Calculated properties

r²SCAN shifted to the HSE06 gap predicts that orthorhombic BaH2TeO2F4 (space group #31) has an index of refraction along a at a wavelength of 589 nm of 1.69, a refractive index nb at 589 nm of 1.71 and a nc(589 nm) of 1.63.
r²SCAN gives PdPtZn6 (space group P4/mmm) a Drude plasma frequency of 8.10 eV, a square root of the mean-square Fermi velocity of 11.5 ×10⁵ m/s, an interconnect figure of merit ρλ of 8.88 ×10⁻¹⁶ Ω m², a min. plasma freq. of 8.07 eV, a ħω_p (max) of 8.16 eV and a product of bulk resistivity and mean free path (ρ0λ) along the optimal axis of 8.76 ×10⁻¹⁶ Ω m².
r²SCAN predicts that orthorhombic Sr8Pd3Pt2 (space group #65) has a minimum Sr–Pt interatomic distance of 3.17 Å and a minimum Sr–Pd interatomic distance of 3.19 Å.
r²SCAN+rVV10 predicts that cubic K2TeBr6 has a bulk modulus B0 of 17 GPa.
r²SCAN predicts that tetragonal Ni3AuZn2 (space group #123) has a Ni 3d PDOS per atom integrated over occupied states of 9.0, a band center ε_3d − EF of occupied Ni states of -1.55 eV, an Au 5d PDOS per atom integrated over occupied states of 9.7, a band center ε_5d − EF of occupied Au states of -4.73 eV, a Zn 3d PDOS per atom integrated over occupied states of 10 and a band center ε_3d − EF of occupied Zn states of -7.38 eV.
r²SCAN+rVV10 predicts that monoclinic MnW2Se2S4 (space group #7) has a hole effective mass along the c axis of 1.1 mₑ and a m*h,b of 1.8 mₑ.
r²SCAN+U shifted to the HSE06 gap gives rhombohedral Ra4CeMn3O12 (space group #166) a n∞ of 2.21, an optical permittivity ε_opt of 4.89, a real refractive index (589 nm) of 2.30, a Δn (long-wavelength limit) of 0.091, a Δn at 589 nm of 0.110 and an Abbe's number of 18.
r²SCAN gives Y2Mn12P7 (space group P-6) a density of states at the Fermi level of 0.53 per eV per atom.
r²SCAN gives TiRh (space group Cmmm) a Ti 3d PDOS at EF (states/eV/Ti atom) of 1.28 and a Rh 4d PDOS at EF (states/eV/Rh atom) of 0.42.
r²SCAN predicts that tetragonal FePd12Ag3 (space group #123) has a product of resistivity and electron mean free path along the least favourable axis of 10.8 ×10⁻¹⁶ Ω m² and a current spin polarisation P of 42 %.
r²SCAN gives KRuO4 (space group I41/a) a basal-plane hole effective mass of 16 mₑ.
r²SCAN+rVV10 gives monoclinic RuSiON5H12F7 (space group #7) an electron effective mass for density of states calculations of 20 mₑ, an electron effective density of states (Nc) at 300 K of 2.3e+21 cm⁻³, an energy distance from the lowest conduction band to the next of 0.00 eV, a valence-band density-of-states effective mass of 31 mₑ, an effective density of states in the valence band at 300 K of 4.4e+21 cm⁻³ and an energy offset between the first and second valence bands of 0.00 eV.
r²SCAN gives tetragonal Zr2RhAu3 (space group #99) a product of resistivity and electron mean free path along the least favourable axis of 37.0 ×10⁻¹⁶ Ω m².
r²SCAN+rVV10 predicts that tetragonal In2SnTe4 (space group #111) has an atomic volume of 39.4 Å³ per atom.
HSE predicts that orthorhombic CrRu3 (space group #25) has a calculated Eg of 0.00 eV.
r²SCAN predicts that tetragonal Rh2Pt9Au (space group #123) has a Vzz(Rh) of -0.45 ×10²¹ V/m² and a ηQ(Rh) of 0.00.
r²SCAN predicts that cubic Mg2CrH6 (space group #225) has a reflectivity (450 nm) of 15 %, a reflectivity (550 nm) of 8 %, a reflectivity (633 nm) of 3 % and a reflectivity (650 nm) of 2 %.
r²SCAN+rVV10 predicts that BeBr2·H2O (space group Cmc21) has an electron effective mass of 0.40 mₑ.
r²SCAN+rVV10 gives triclinic C10H22Cl2N2O4 (space group #2) an average Bader volume per C atom of 7.6 Å3, an average Bader volume per H atom of 5.7 Å3, an average Bader volume per O atom of 16.7 Å3, an average Bader volume per N atom of 13.2 Å3 and an average Bader volume per Cl atom of 32.4 Å3.
r²SCAN+rVV10 predicts that orthorhombic Rb2TaNiS4 (space group #70) has a saturation magnetic polarisation Js of 0.054 T.
r²SCAN gives monoclinic La2CuZrO6 (space group #11) a ΔE_hull of 29 meV atom⁻¹, a cohesion energy of 6.59 eV atom⁻¹ and a crystal density of 6.61 g/cc.
r²SCAN gives YIr2Al2 (space group P4/nmm) a reflectivity (450 nm) of 58 %, a reflectivity (550 nm) of 51 %, a reflectivity (633 nm) of 55 % and a reflectivity (650 nm) of 55 %.
r²SCAN predicts that Sn-119 Mossbauer data on tetragonal La2Rh5Ga2Sn (space group #127) has a δIS (Sn, rel. to CaSnO3 or SnO2) of 1.53 mm/s, a nuclear quadrupole splitting of Sn of -0.71 mm/s, a Vzz(Sn) of 8.53 ×10²¹ V/m² and a ηQ(Sn) of 0.00.
r²SCAN gives tetragonal WPd6Al (space group #123) a mean ε2 over 800–2500 nm (interband only, no Drude term) of 39.
r²SCAN gives orthorhombic VFe3Ga (space group #63) an average Bader volume per V atom of 10.5 Å3, an average Bader volume per Fe atom of 12.6 Å3 and an average Bader volume per Ga atom of 13.7 Å3.
r²SCAN+rVV10 predicts that As8Te9 (space group R-3m) has a bulk modulus B0 of 38 GPa.
r²SCAN predicts that hexagonal SrFe2Ga9 (space group #191) has a Vzz(Sr) of -0.66 ×10²¹ V/m², a ηQ(Sr) of 0.00, a Sr quadrupolar coupling magnitude of 4.88 MHz, a position of the highest-frequency peak in the strontium NQR spectrum of 0.814 MHz, a Vzz(Fe) of 6.40 ×10²¹ V/m² and a ηQ(Fe) of 0.00.
r²SCAN gives Rh5B2 (space group C2/c) a Vzz(B) of 0.44 ×10²¹ V/m², a ηQ(B) of 0.66, a B quadrupolar coupling magnitude of 0.435 MHz and a position of the highest-frequency peak in the boron NQR spectrum of 0.233 MHz.
r²SCAN+rVV10 gives rhombohedral Rb4Dy3ScSe8 (space group #166) a ΔE_hull of 7 meV atom⁻¹ and a crystal density of 5.34 g/cc.
HSE predicts that Sr3TaO6 (space group P21/c) has a conduction-band effective mass along the lightest axis of 0.39 mₑ, a maximum electron effective mass m*e,max over all directions of 1.4 mₑ, an electron effective mass for density of states calculations of 0.41 mₑ, an electron effective density of states (Nc) at 300 K of 6.7e+18 cm⁻³, a hole eff. mass of 2.1 mₑ and a smallest eigenvalue of the hole effective mass tensor of 1.4 mₑ.
r²SCAN gives tetragonal Y2Ni4IrGa3 (space group #115) an Y 4d PDOS at EF (states/eV/Y atom) of 0.71, a Ni 3d PDOS at EF (states/eV/Ni atom) of 0.76, an Ir 5d PDOS at EF (states/eV/Ir atom) of 1.28, a Ga 4s PDOS at EF (states/eV/Ga atom) of 0.078 and a Ga 4p PDOS at EF (states/eV/Ga atom) of 0.41.
r²SCAN predicts that tetragonal V2WRu3 (space group #123) has a V 3d PDOS per atom integrated over occupied states of 3.8, a band center ε_3d − EF of occupied V states of -2.97 eV, a W 5d PDOS per atom integrated over occupied states of 4.8, a band center ε_5d − EF of occupied W states of -2.94 eV, a Ru 4d PDOS per atom integrated over occupied states of 7.3 and a band center ε_4d − EF of occupied Ru states of -3.45 eV.